| crystal | system | method | remark | result |
|---|---|---|---|---|
| an O vacancy holding two H in amorphous InGaZnO4 (cooled at 3 K/ps) | mean over sites | HSE06 (relaxed in HSE06) + transition-state theory with r²SCAN prefactors | a learned potential made the glass; not checked against measurements; in r2SCAN it would probably ionise first at some sites | log10 of the lowest-barrier hop's rate per second (charge 0, from two H on metals to H2, at 100 °C) -2.8; log10 of the lowest-barrier hop's rate per second (charge 0, from two H on metals to H2, at 250 °C) 1.9; log10 of the lowest-barrier hop's rate per second (charge 0, from two H on metals to H2, at 400 °C) 4.5 |
| gaseous cyclopentadiene (CpH) | C atom (bonded to H and 2 C; C-C 1.35 to 1.46 Å; one of 2 alike), isolated molecule | r²SCAN on r²SCAN+rVV10 geometries | - | Bader charge of C (ground state) -0.14 e; Bader charge of C (with the core hole, counting its charge) -1.21 e |